First-principles data

With hybrid DFT (HSE06), we obtain for Se on Si's site next to a vacancy of Si in diamond cubic Si (Fd-3m) (in its lowest form at each charge) (remark: the spin is unsure) a change in formation energy at a hydrostatic volume change of -1.5% (charge 0) of -107 meV, a change in formation energy at a hydrostatic volume change of +1.5% (charge 0) of 80 meV, a change in formation energy at -2% biaxial strain in the (001) plane in the most favourable orientation (charge 0) of -250 meV, a change in formation energy at +2% biaxial strain in the (001) plane in the most favourable orientation (charge 0) of 76 meV, a change in formation energy at -1% strain under uniaxial stress along [110] in the most favourable orientation (charge 0) of -81 meV and a change in formation energy at +1% strain under uniaxial stress along [110] in the most favourable orientation (charge 0) of -3 meV.
With hybrid DFT (HSE06), we obtain for a defect pair of a sulfur substitutional on oxygen and a calcium substitutional on hafnium in m-HfO2 (in its lowest form at each charge) (remark: not checked against measurements) a change in formation energy at a hydrostatic volume change of -1.5% (charge -2, Fermi level at the valence band top) of 228 meV, a change in formation energy at a hydrostatic volume change of +1.5% (charge -2, Fermi level at the valence band top) of -218 meV, a change in formation energy at -2% biaxial strain in the (001) plane (charge -2, Fermi level at the valence band top) of 1080 meV, a change in formation energy at +2% biaxial strain in the (001) plane (charge -2, Fermi level at the valence band top) of -926 meV, a change in formation energy at -1% strain under uniaxial stress along [100] (charge -2, Fermi level at the valence band top) of 122 meV and a change in formation energy at +1% strain under uniaxial stress along [100] (charge -2, Fermi level at the valence band top) of -133 meV.